{"formula": "Ga₇MgSr₂", "sg": "#115", "xc": "PET-OMat-S (machine-learned potential)", "Voigt–Reuss–Hill shear modulus [GPa]": 27.53, "isotropic Young's modulus in the Voigt–Reuss–Hill (VRH) scheme [GPa]": 68.39, "second-order elastic constant C11 [GPa]": 73.85, "second-order elastic constant C12 [GPa]": 32.03, "second-order elastic constant C13 [GPa]": 24.03, "second-order elastic constant C33 [GPa]": 90.25}
{"formula": "Pd₃Pt₃Ti₂", "sg": "#166", "case": "1/1 superlattice", "xc": "DFT-HSE06", "calculated energy band gap [eV]": 0.00}
{"formula": "AgCuP₂Rb₄", "sg": "#12", "case": "1/1 superlattice", "xc": "M08-HX", "calculated energy band gap [eV]": 3.33}
{"formula": "Hg₃S₂Se", "sg": "#9", "xc": "DFT-PBEsol", "average volume per atom [Å^3/atom]": 26.6}
{"formula": "CaPtSi", "sg": "#129", "xc": "DFT-r2SCAN", "DOS near E_F (about ±0.4 eV) [states/eV per atom]": 0.545}
{"formula": "BaN₄Sn₂Sr", "sg": "#82", "case": "1/1 superlattice", "xc": "PET-OMat-S (machine-learned potential)", "E_f [eV atom⁻¹]": -0.34}
{"formula": "Br₂Cl₂MnRb₂", "sg": "#139", "case": "1/1 superlattice", "xc": "DFT (LDA)", "remark": "not the ground state", "bulk modulus [GPa]": 30}
{"formula": "CaPZn", "sg": "#12", "xc": "PET-OMat-S (machine-learned potential)", "average volume per atom [Å^3/atom]": 21.5}
{"formula": "Nb₃Si₂Ti₃", "sg": "#11", "case": "2/2 superlattice", "xc": "DFT-r2SCAN", "volumetric mass density [g/cm^3]": 6.162, "average nearest-neighbour interatomic distance [Å]": 2.670, "unit-cell parameter a [Å]": 5.280, "cell length b [Å]": 5.382, "length of lattice vector c [Å]": 9.076, "β (conventional cell) [degrees]": 90.10}
{"formula": "LaYC4", "sg": "P4/nmm", "case": "2 + 2 superlattice", "xc": "PET-OMat-S (machine-learned potential)", "Voigt–Reuss–Hill shear modulus [GPa]": 27.51, "isotropic Young's modulus in the Voigt–Reuss–Hill (VRH) scheme [GPa]": 75.55, "Voigt-Reuss-Hill Poisson ratio ν_VRH": 0.373}
{"formula": "lutetium monogermanide", "sg": "#63", "xc": "SevenNet-0 (machine-learned potential)", "E_f [eV atom⁻¹]": -0.84}
{"formula": "HfTiN", "sg": "P2/m", "xc": "DFT-r2SCAN", "volumetric mass density [g/cm^3]": 9.548, "average nearest-neighbour interatomic distance [Å]": 2.137, "unit-cell parameter a [Å]": 5.012, "cell length b [Å]": 3.134, "length of lattice vector c [Å]": 5.330, "β (conventional cell) [degrees]": 93.22}
{"formula": "Se₄WZr", "sg": "#160", "case": "2/2 superlattice", "xc": "rVV10", "average volume per atom [Å^3/atom]": 23.4}
{"formula": "AgAuC₄Rb₂", "sg": "#47", "case": "1/1 superlattice", "xc": "DFT-HSE06", "average volume per atom [Å^3/atom]": 28.2}
{"formula": "MoPdPt", "sg": "#65", "case": "1/1 superlattice", "xc": "DFT-r2SCAN", "Θ_D (elastic) [K]": 365.8}
{"formula": "PdSbTm", "sg": "#216", "xc": "DFT-r2SCAN", "average volume per atom [Å^3/atom]": 23.6}
{"formula": "CoPbSn", "sg": "#125", "case": "2/2 superlattice", "xc": "DFT-HSE06", "calculated energy band gap [eV]": 0.00}
{"formula": "ordered Ta₀.₅Nb₀.₅As₂", "sg": "#13", "case": "2/2 superlattice", "xc": "DFT-PBEsol", "E_f [eV atom⁻¹]": -0.56}
{"formula": "CaCoAuSiGe", "sg": "Imm2", "case": "1 + 1 superlattice", "xc": "N12", "magnetic moment per atom [Bohr magnetons per atom]": 0.20}
{"formula": "SrCaO2", "sg": "P-3m1", "case": "3 + 3 superlattice", "xc": "DFT-PBEsol", "E_f [eV atom⁻¹]": -2.92}
{"formula": "CaCdP", "sg": "#12", "xc": "PET-OMat-S (machine-learned potential)", "average volume per atom [Å^3/atom]": 24.7}
{"formula": "BaGePdRuSi", "sg": "#21", "case": "1/1 superlattice", "xc": "DFT-r2SCAN", "volumetric mass density [g/cm^3]": 6.927, "average nearest-neighbour interatomic distance [Å]": 2.606, "unit-cell parameter a [Å]": 5.885, "cell length b [Å]": 12.33, "length of lattice vector c [Å]": 5.889, "mean interatomic distance between germanium and its 4 nearest neighbouring atoms [Å]": 2.461}
{"formula": "Y2Ag2SiGe", "sg": "P-6m2", "case": "1 + 1 superlattice", "xc": "DFT-HSE06", "average volume per atom [Å^3/atom]": 21.0}
{"formula": "niobium carbide", "sg": "#187", "observed": "NbC (face-centred cubic, Fm-3m): density = 7.8 g/cm³", "xc": "DFT-r2SCAN", "volumetric mass density [g/cm^3]": 7.512, "average nearest-neighbour interatomic distance [Å]": 2.273, "unit-cell parameter a [Å]": 3.057, "length of lattice vector c [Å]": 2.865, "mean interatomic distance between niobium and its 6 nearest neighbouring atoms [Å]": 2.273}